First-principles data

francium osmium chloride FrOsCl₆ [C2/c, no. 15]; r²SCAN+rVV10; net magnetic moment μ 0.0 μB/atom
ScFe₅ intermetallic [F4̄3m, no. 216]; r²SCAN; net magnetic moment μ 1.9 μB/atom
K3FeV2O8 [P-3m1]; r²SCAN+U; net magnetic moment μ 0.4 μB/atom
C₁₁H₁₂Cl₄CuN₂ [C2/c, no. 15]; r²SCAN+rVV10; net magnetic moment μ 0.0 μB/atom